Calculated properties

the gas-phase protolysis SiClF(CH3)2 + HF → SiClF2CH3 + CH4 by ωB97X-D3(BJ) → Si–C interatomic distance for the bond that reacts in the first reactant 1.85 Å, Mayer bond order in reactant 1 of the Si–C bond involved in the reaction 1.15, Si Hirshfeld charge (first reactant) 0.45 e, R_H–F (reacting bond in reactant 2) 0.93 Å, Mayer's bond order for the reacting hydrogen-fluorine bond in the second-listed reactant 0.97
second intermediate in the aqueous cleavage of the Si-C bond of SiF3-CH2Cl (a cluster model of a low-k film, as made or after a plasma) by F⁻, 3 further explicit waters, etchant at 1 mol/L, associative path; at this point: adduct by B3LYP-D4/C-PCM → Si–C distance to the leaving group 1.946 Å, new-bond length d(Si–O) 1.941 Å, entering group–reaction centre–leaving group bond angle 93 degrees
intermediate in the aqueous cleavage of the Si-C bond of SiF3-C≡CH (a cluster model of a low-k film, as made or after a plasma) by acid hydrolysis with H3O⁺, 3 further explicit waters, etchant at 1 mol/L, associative path; at this point: adduct by B3LYP-D4/C-PCM → Si–C distance to the leaving group 1.835 Å, new-bond length d(Si–O) 1.685 Å, entering group–reaction centre–leaving group bond angle 122 degrees
second transition state in the aqueous cleavage of the Si-C bond of SiF3-C≡CH (a cluster model of a low-k film, as made or after a plasma) by OH⁻, 3 further explicit waters, etchant at 1 mol/L, associative path; at this point: Si-C breaks by B3LYP-D4/C-PCM → Si–C distance to the leaving group 2.940 Å, unsigned wavenumber of the imaginary mode 142 cm-1